First-principles data

Calculations on a CoNiCdGe(110) slab in No. 99 (8.0 Å film) with PBEsol yield a mean NN distance of 2.440 Å, an extent of the slab's atomic coordinates along the surface normal of 6.399 Å and a shortest interatomic contact of 2.278 Å.

With RPBE, we obtain for ordered Cs$_{0.25}$Rb$_{0.75}$O in No. 5 an atomic volume of 26.3 Å³/atom.

Calculations on a neutral Sc vacancy (site 2 of 3) in YSc3Al2N6 in P3m1 (48-atom cell) with PBE (remark: doubtful: the moment doesn't fit the electron count, so bands are partly filled on this k-mesh) yield a net spin magnetic moment per cell of 1.125 μ_B and a maximum site-projected spin moment of 0.142 μ_B.

Calculations on ordered Ba$_{0.5}$Sr$_{0.5}$Zr$_{0.5}$Ti$_{0.5}$O$_{3}$ in No. 216 with PBEsol yield a crystallographic density D$_{x}$ of 5.772 g/cm³, a mean NN distance of 2.155 Å, a unit-cell parameter a of 8.090 Å, an average distance from Ti to its 6 nearest neighbors of 1.964 Å and an average distance from Zr to its 6 nearest neighbors of 2.081 Å.

Calculations on ordered In$_{1.5}$Al$_{0.5}$O$_{3}$ in No. 146 with PBEsol yield a calculated largest spacing between adjacent energy levels near the Fermi level of 1.402 eV and a calculated E$_{LUMO}$ − E$_{HOMO}$ of 1.402 eV.

Calculations on a substitutional P impurity at the B site (site 1 of 2) in ScTaB$_{4}$ in No. 47 (12.5% P) with PBE yield a density of states within about 0.4 eV of the Fermi energy of 0.279 states/eV per atom.

With r²SCAN, we obtain for an AgCuAl$_{2}$(100) slab in No. 44 (8.7 Å film) a density of states within about 0.2 eV of the Fermi energy of 0.387 states/eV per atom.

Calculations on an AlGa$_{2}$N$_{3}$(10$\bar{1}$0) slab in No. 164 (10.3 Å film) with r²SCAN yield a work function Φ of 5.48 eV.

With HSE06@PBE, we obtain for an anatase HfO$_{2}$(100) slab in No. 141 (4.0 Å film) an ionization potential of 8.31 eV.

Calculations on Si$_{2}$CGe in No. 156 with GFN1-xTB (tight binding) yield a density of states within about 0.4 eV of the Fermi energy of 0.069 states/eV per atom.

Calculations on the (110) surface of TaMo in Pm-3m (18.1 Å film) with PBE (remark: doubtful: it includes the strain energy of another functional's geometry) yield a specific surface energy of 2.68 J/m^2.

Calculations on a sheet of Bi4Sb2Te9 in C2/m (2 layers) with PBE+D3(BJ) yield an ionization potential of 4.87 eV.

With PBE, we obtain for a TiSi$_{2}$O$_{6}$(001) slab in No. 15 (5.0 Å film) a mean NN distance of 1.659 Å, an extent of the slab's atomic coordinates along the surface normal of 6.168 Å and a shortest interatomic contact of 1.544 Å.

Calculations on the (10-10) surface of delta′-NbN in P63/mmc (10.3 Å film) with PBEsol (remark: doubtful: it includes the strain energy of another functional's geometry) yield a specific surface energy of 2.59 J/m^2.

Calculations on the neutral W vacancy in NbWS$_{3}$Te in No. 156 (24-atom cell, from the pure elements) with LDA (remark: doubtful: it includes the strain energy of another functional's geometry) yield a ΔE$_{f}$ of 6.20 eV.

With PBE, we obtain for a ThCr2Si2-type BaRh$_{2}$As$_{2}$(101) slab (11.5 Å film) (remark: doubtful: it includes the strain energy of another functional's geometry) a specific surface energy of 0.71 J/m^2.

Calculations on a substitutional O impurity at the N site in rock-salt ScN in No. 225 (1 in 16) with PBEsol yield a unit-cell parameter a of 4.467 Å, an average distance from the dopant site to its 6 nearest neighbors of 2.268 Å and a relative change in volume per atom of -0.301 %.

Calculations on a VFeCoSi(110) slab in No. 216 (8.0 Å film) with PBE (remark: doubtful) yield a calculated energy band gap of 0.00 eV.

With r²SCAN, we obtain for ordered Hf$_{0.25}$Zr$_{0.75}$SeS in No. 5 a heat of formation of -1.55 eV atom⁻¹.

With PBEsol, we obtain for a CoNiGeSi(110) slab in No. 25 (8.9 Å film) a work function Φ of 4.87 eV.

With PBEsol, we obtain for a substitutional H impurity at the O site (site 1 of 2) in Mg$_{2}$ZnO$_{3}$ in No. 71 (1 in 15) a ΔE$_{sub}$ of 6.25 eV.

With PBEsol, we obtain for a ScGaO$_{3}$(100) slab in No. 12 (6.3 Å film) a CBM depth below vacuum of 3.01 eV.

With r²SCAN, we obtain for a W$_{2}$Ta(10$\bar{1}$0) slab in No. 164 (11.8 Å film) a calculated energy band gap of 0.00 eV.

With PBEsol, we obtain for a substitutional Br impurity at the Te site in ordered Bi$_{2}$Te$_{0.5}$Se$_{0.5}$ in No. 164 (25% Br) a unit-cell parameter a of 4.285 Å, a unit cell dimension c of 24.15 Å, an average distance from the dopant site to its 6 nearest neighbors of 3.397 Å and a relative change in volume per atom of 1.045 %.